Computed values

| Compound | Symmetry | System | Functional | Remark | Result |
|---|---|---|---|---|---|
| rhombohedral LiBaSr3B3N6 | R-3m, rhombohedral | - | PBEsol | doubtful: the cell and its end members may not have kept one structure | ΔH_mix relative to LiSr4B3N6 (Im-3m) and LiBa4B3N6 (Im-3m) -3.173 meV/atom |
| ZnO | - | Rh replacing Zn, on 1 of 18 sublattice sites | r2SCAN | - | cell length a 3.254 Å; c-axis lattice parameter 5.251 Å; average distance from the dopant site to its 4 nearest neighbors 2.136 Å; ΔV_atom/V_atom 1.321 % |
| triclinic ZnCdMnNbO6 | P1, triclinic | - | r2SCAN | - | harmonic mean of the directional hole effective masses 1.293 mₑ; VRH shear modulus G 67.47 GPa; Young's modulus (Voigt–Reuss–Hill average) 175.9 GPa; highest spin moment of any atom 3.387 μ_B; ΔH_mix relative to Zn2MnNbO6 (P1) and Cd2MnNbO6 (P1) 15.76 meV/atom; ν (Hill average) 0.303 |
| rocksalt GaTe | - | Pb replacing Ga, on 1 of 27 sublattice sites | SevenNet-0 (machine-learned potential) | - | substitutional energy -0.34 eV |
| MnCo2Al4 | R-3m | - | r2SCAN | - | cell length a 4.073 Å; c-axis lattice parameter 19.34 Å |
| orthorhombic Ni6Cu5Al(001) surface | Immm, orthorhombic | film thickness 16.0 Å | HSE06 | doubtful: it includes the strain energy of another functional's geometry | surface energy γ 1.82 J/m² |
| monoclinic Y3Au4Ga2(010) surface | C2/m, monoclinic | film thickness 4.5 Å | r2SCAN | - | computed band gap 0.00 eV |
| trigonal W2TiMoTe8 | P3m1, trigonal | - | BEEF-vdW | - | average DOS within approximately ±0.4 eV of the Fermi level 0.288 states/eV per atom |
| Sc4FeCo3 | I4/mmm | (100) surface, 6.5 Å film | PBEsol | - | surface energy γ 2.02 J/m² |
| Pb2AsI | R3m | neutral H interstitial, 28-atom cell, from the pure elements | PET-MAD-S 1.6 (machine-learned potential) | - | formation energy 0.40 eV |
| GaVCGe | - | sheet | PBEsol | - | average DOS within approximately ±0.4 eV of the Fermi level 0.555 states/eV per atom |
| hexagonal Be2Hf(11-20) surface | P6/mmm, hexagonal | film thickness 7.5 Å | PET-OMAD-S (machine-learned potential) | - | surface energy γ 2.42 J/m² |
| hexagonal GeSi2 | P63/mmc, hexagonal | neutral Si vacancy (next to 4 Si), 36-atom host supercell, Si-rich regime | GAM | doubtful: it includes the strain energy of another functional's geometry | formation energy 3.82 eV |
| Mg2IrSi2 | P4/mbm | - | r2SCAN | - | cell length a 6.216 Å; c-axis lattice parameter 4.162 Å |
| tetragonal Zr2TiZn3 | P4/mmm, tetragonal | - | r2SCAN | - | cell length a 3.245 Å; c-axis lattice parameter 9.845 Å; mass density 6.830 g/cm3; average nearest-neighbor distance 2.787 Å; shortest interatomic contact 2.711 Å |
| monoclinic Ti4SiGeW2C8 | Cm, monoclinic | - | PET-MAD-S 1.6 (machine-learned potential) | - | incompressibility 173 GPa |
| Ti2Sn | - | (10-10) film, about 8 Å thick, with Pb for the outermost Sn | PBEsol+DMFT | - | largest screened d-shell local moment in the paramagnetic phase 0.362 μ_B; maximum instantaneous local moment of a d shell 1.715 μ_B; effective mass enhancement 1.329 |
| hexagonal Ta2Mo5C3N4 | P-6m2, hexagonal | - | PET-MAD-S 1.6 (machine-learned potential) | - | ΔE_f -0.40 eV atom⁻¹ |
| SrPtAuSn2 | - | (100) film, thickness ≈ 9 Å, indices referred to the ordered cell | PBEsol | - | cell length a 4.679 Å; b-axis lattice constant 10.74 Å; average nearest-neighbor distance 2.781 Å; out-of-plane distance between the outermost atoms 7.971 Å |
| orthorhombic CuGeO3 | - | Au replacing Ge, on 1 of 6 sublattice sites | r²SCAN+rVV10 | not the ground state | highest spin moment of any atom 0.688 μ_B |
| TiRhCu2 | I4/mmm | (100) surface, 3.6 Å film | r2SCAN | - | average DOS within approximately ±0.2 eV of the Fermi level 0.795 states/eV per atom |
| cubic ScAuCuGa(110) surface | F-43m, cubic | film thickness 11.2 Å | r2SCAN | - | surface energy γ 1.23 J/m² |
| trigonal In2GaPAs2 | P3m1, trigonal | neutral Ga vacancy (next to 3 As and 1 P), 48-atom cell, μ_i = μ_i(pure element) | r2SCAN | - | formation energy 3.79 eV |
| Na2LaSbTeS3 | Pm | - | r2SCAN | doubtful | harmonic mean of the directional hole effective masses 0.680 mₑ |
| monoclinic Al8PAs5Sb2 | Cm, monoclinic | neutral As antisite on the Al site (site 8 of 8), simulation box of 48 atoms | HSE06 | - | computed largest gap near E_F 0.650 eV; computed E_gap (HOMO-LUMO) 0.650 eV |
| tetragonal HfCu4Zn4 | I4/mmm, tetragonal | - | PET-MAD-S 1.6 (machine-learned potential) | doubtful: it relaxed to a cell whose proportions differ from the given one's by over 8% | incompressibility 113 GPa |
| monoclinic CdZnSeTe | Pm, monoclinic | Bi replacing Te (next to 1 Cd and 3 Zn), on 1 of 8 sublattice sites | r²SCAN+SOC | doubtful: it includes the strain energy of another functional's geometry | substitutional energy 2.15 eV |
| orthorhombic Ag2SnSSe2(010) surface | Cmc21, orthorhombic | film thickness 3.6 Å | PBEsol | - | VBM depth below vacuum 5.12 eV |
| ilmenite NiTiO3 | - | As replacing Ni, on 1 of 8 sublattice sites | HSE06 | not the ground state; doubtful: the run may have ended in a false, metastable or unconverged electronic or spin state | computed largest gap near E_F 2.950 eV; computed E_gap (HOMO-LUMO) 0.000 eV |
| monoclinic Ga4AlAs5 | Cm, monoclinic | - | r2SCAN | - | cell volume per atom 22.8 Å3/atom |
| tetragonal Rh4Ni | I4/m, tetragonal | - | r2SCAN | - | average DOS within approximately ±0.2 eV of the Fermi level 1.454 states/eV per atom |
| Na2UO4 | Pbam | (100) surface, 8.5 Å film | r2SCAN | - | conduction band minimum below the vacuum level 4.16 eV |